Simulation summary

[HSE06] CuPdScO4 (space group Imma, #74): calculated least direct gap = 1.09 eV, calculated band gap with spin-orbit coupling = 0.79 eV, calculated least direct gap with spin-orbit coupling = 1.08 eV
[HSE06] NaTbO2 (space group I41/amd) (remark: 4f levels left out): calculated least direct gap = 5.64 eV